Simulation summary

At the AM05 level, the (110) surface of Zn3SO2 [Cmc21] (15.3 Å film) (remark: doubtful: it includes the strain energy of another functional's geometry) shows a surface energy γ of 0.71 J m⁻². At the DFT-PBE level, a (0001) slab of hafnium zirconium selenide HfZr4Se10 [R-3m, rhombohedral] (thickness t = 15.0 Å) (remark: doubtful: it includes the strain energy of another functional's geometry) shows a surface energy γ of 0.53 J m⁻².